zinc vanadium oxide Zn3VO5 [I4_1/a] by r2SCAN+U => formation energy -1.88 eV per atom